Simulation summary

PBEsol on r2SCAN geometries gives Cu substituting for Al at the unstable stacking fault for [001] slip on the (110) plane of RuAl intermetallic (Pm-3m, No. 221) (remark: not checked against measurements; the straight path's top, though a path that relaxes sideways is lower) a segregation energy (on the site nearest the fault plane, negative if bound) of 0.294 eV and a segregation energy (on the lowest site near the fault, negative if bound) of -0.036 eV.

DFT (r2SCAN) predicts that antimony on a ruthenium site at an I1-type (0001) stacking fault in Ru (P6_3/mmc, No. 194) (remark: not checked against measurements; the reference site may not be converged) has a segregation energy (on the site nearest the fault plane, negative if bound) of -0.541 eV.

PBEsol on rescaled r2SCAN geometries (VASP) predicts that Bi on Au's site at the intrinsic stacking fault on (111) in Au (Fm-3m) (remark: not checked against measurements) has a segregation energy (on the site nearest the fault plane, negative if bound) of -0.150 eV.

PBEsol on rescaled r2SCAN geometries (VASP) gives Na in an interstitial site at the intrinsic (111) stacking fault in InP (indium phosphide) (F-43m, No. 216) (charge state +1) (remark: not checked against measurements; uncertain by about 0.005 eV from the potential step across the fault) a segregation energy (on the lowest site in the fault, negative if bound, from the side of the polar fault on which the guest's energy is lower) of -0.293 eV.

rev-vdW-DF2 gives O substituting for one Si atom at a depth of 1.5 Å in Si-terminated CoSi2(111) (remark: this method missed its lab check on pure metals; the thin clean slab is slightly more stable with its upper planes slid; metastable, as the impurity lies over 1 eV lower away from the site; reference state: in this small cell a structure with slid planes lies lower) a segregation energy (from the like site 6.1 Å deep, negative if this site is favored) of 0.80 eV.

PBEsol on r2SCAN geometries predicts that Zr_In at the (111) CTB in InAs (indium arsenide) (F-43m, No. 216) (rotation twin, q = +1) (remark: not checked against measurements) has a segregation energy (on the site nearest the fault plane, negative if bound, from the side of the polar fault on which the guest's energy is lower) of -0.074 eV.

RPBE on r2SCAN geometries gives He interstitial at the (111) CTB in Ir (Fm-3m, No. 225) (remark: not checked against measurements) a segregation energy (on the lowest site in the fault, negative if bound) of -0.112 eV.

RPBE on rescaled rev-vdW-DF2 geometries predicts that substitutional Sn on the Rh site 0.8 Å below the Si-terminated (011) surface of MnP-type RhSi (c > a > b cell setting, Sn does not stay on the site when relaxed) (remark: the same calculation in rev-vdW-DF2 missed its lab check on pure metals; reference state: a whole plane shifted sideways, so it may depend on the slab's size) has a segregation energy (from the like site 3.3 Å deep, negative if this site is favored) of -1.47 eV.

r2SCAN (VASP) predicts that Sb_As at the (111) CTB in BAs (F-43m, No. 216) (rotation twin, q = 0) (remark: not checked against measurements) has a segregation energy (on the site nearest the fault plane, negative if bound) of -0.065 eV and a change in the fault energy per 1% of sites (of the As sites, estimated for a dilute random solution) of -0.4 mJ/m².

PBEsol on r2SCAN geometries gives Cr substituting for Ni at the (112) antiphase boundary in NiAl intermetallic (Pm-3m, No. 221) (displacement vector 1/2[11-1]) (remark: not checked against measurements; this method finds another magnetic state) a segregation energy (on the site nearest the fault plane, negative if bound) of -0.408 eV.

r2SCAN+rVV10 on rescaled rev-vdW-DF2 geometries gives substitutional Si at the Ir site 0.6 Å below the surface of Si-terminated IrSi(011) (c > a > b cell setting, Si does not stay on the site when relaxed) (remark: the same calculation in rev-vdW-DF2 missed its lab check on pure metals; metastable, as the impurity lies lower away from the site; reference state: a whole plane shifted sideways, so it may depend on the slab's size) a segregation energy (from the like site 3.5 Å deep, negative if this site is favored) of -0.61 eV.

HSE06 on r2SCAN geometries (VASP) gives Te_P at the (111) intrinsic stacking fault in AlP (aluminum phosphide) (F-43m, No. 216) (charge state +1) (remark: not checked against measurements; uncertain by about 0.005 eV from the potential step across the fault) a segregation energy (on the site nearest the fault plane, negative if bound, from the side of the polar fault on which the guest's energy is lower) of 0.038 eV and a segregation energy (on the lowest site near the fault, negative if bound, from the side of the polar fault on which the guest's energy is lower) of -0.014 eV.